Simulation summary

* reactant complex of the gas-phase reaction HfCpCl3 + Si(OH)2(OSiH3)2 → Hf(OSi(OH)(OSiH3)2)Cl3 + CpH, singlet; second reactant: a molecular model of a geminal silanol; surface modeled: silica: ωB97M-V//ωB97X-D3(BJ) (remark: not checked against measurements) H_rel (298 K, separated reactants as zero) -68.6 kJ/mol
* 4H-SiC(0001) with 1 ML of H (one atop each surface Si), reaction Si-H* + HfCl4 → Si-HfCl3* + HCl, 0.98 nm² cell: optB88-vdW//r²SCAN+rVV10 (remark: not checked against measurements; on the hexagonally stacked one of this polytype's two terraces) ΔE_rxn (separated reactants → adsorbed products) 1.83 eV, reaction energy from the separated reactants to the separated products 2.08 eV, energy required to desorb the gaseous product 0.24 eV
* the reaction BH2Cl* → BHCl* + H* on Mo(111): RPBE//rev-vdW-DF2 (remark: the barrier may be far too high, as the path may not begin at the reactant's lowest pose; a reactant or product has no intact minimum; further bonds break past the saddle) forward activation barrier from the adsorbed reactant 0.42 eV, transition-state energy relative to the gas-phase reactant -1.44 eV
* AlN (P6_3mc), ordered S-for-N substitution (1 per 8 N sites), wurtzite structure, neutral Al8N7S cell of symmetry P3m1, in tension along [0001], other stresses relaxed: r2SCAN (remark: run without spin, though a magnetic state lies lower at the highest stress) transverse strain along [2-1-10] at 12.5% tensile strain -1.4 %, transverse strain along [2-1-10] at 13.1% tensile strain -1.4 %, transverse strain along [2-1-10] at 15% tensile strain -1.1 %
* low-density a-InGaZnO4 (ρ = 5.24 g/cm³), Ga atom (with a share of the trapped electrons; neighbours O at 1.91, 1.92 and 1.92 Å; nearest metal Zn at 2.51 Å; 1.6 Å from the defect) at an O vacancy (charge 0; the missing O was bonded to 1 Ga and 3 Zn; nearest metals Ga at 1.6 Å, Zn at 1.7 Å, Zn at 2.5 Å, Zn at 2.6 Å and Zn at 3.7 Å): HSE06 ΔSCF on r²SCAN geometries (remark: not checked against measurements; a learned potential made the glass) ΔBE(Ga 2p) relative to the Ga mean in the defect-free film -0.47 eV
* Cu(100) (clean surface), ordered monolayer of the phosphonic acid C12H11O3P (R-PO(OH)2 → RPO3H* + ½ H2, R = biphenyl-4-yl), 5.26 molecules per nm², 2 per cell: r²SCAN+rVV10 on rev-vdW-DF2 geometries (remark: this kind of calculation missed its lab check; such changes were mostly too negative; a proton has passed between the heads, so the equation gives their average form) work function change upon coating -1.69 eV
* amorphous Al2O3 surface bearing 7.2 OH groups per nm², reaction MoCl5 → MoCl4* + Cl* at a full inhibitor layer of phenol (bound by phenol + OH* → C6H5O* + H2O; 3.6 per nm²), less one molecule per cell,, 1.11 nm² cell: r²SCAN+rVV10 (remark: not checked against measurements; one patch of a glass that a learned potential made; the slab has a lower form) ΔE_rxn (separated reactants → adsorbed products) -0.42 eV
* the aqueous cleavage of the Si-N bond of Si(OH)3-NHSiH3 (a cluster model of silicon nitride) by water (helped by H2SO4), 3 further explicit waters, etchant at 1 mol/L, its parts already together, associative path: ωB97M-V/SMD//B3LYP-D4 (remark: this method missed its lab check) ΔG(separated reactants → reactant complex) at 25 °C 22.8 kJ/mol, free energy ΔG of the reaction intermediate referenced to infinitely separated reactants (adduct, 25 °C) 4.7 kJ/mol, relative Gibbs energy of TS2 (Si-N cleavage and H transfer, 25 °C, separated reactants = 0) 28.2 kJ/mol, product-complex free energy at 25 °C, referenced to the free reactants -31.7 kJ/mol
* α-cristobalite SiO2(101) with 4.9 single silanols per nm², ordered monolayer of the aminosilane C10H16F9NSi (O-H* + R-SiMe2(NMe2) → O-SiMe2R* + HNMe2, R = 1H,1H,2H,2H-perfluorohexyl), 2.45 molecules per nm², 2 per cell: BEEF-vdW on rev-vdW-DF2 geometries (remark: this kind of calculation missed its lab check; such changes were mostly too negative) surface-dipole contribution to the work function change on coating (vacuum-level step, no band bending) 0.18 eV
* SiClN(CH3)2 adsorbed on Si-terminated MnP-type RhSi(011) (axes b < a < c): r²SCAN+rVV10//rev-vdW-DF2 (remark: the same calculation in rev-vdW-DF2 missed its lab check) formation energy w.r.t. CH4(g), NH3(g), SiH4(g), HCl(g) and H2(g) -1.33 eV
* gaseous nPrCOOH, name: butyric acid: binary-encounter-Bethe (BEB) theory on Hartree-Fock orbitals with an ωB97M-V threshold (remark: not checked against measurements) electron energy at the peak of the ionisation cross section 86 eV
* the gas-phase dissociation Al(CH2tBu)Cl2⁺ → AlCl2⁺ + CH2tBu: ωB97M-V//ωB97X-D3(BJ) (remark: not checked against measurements) D(0 K) 2.09 eV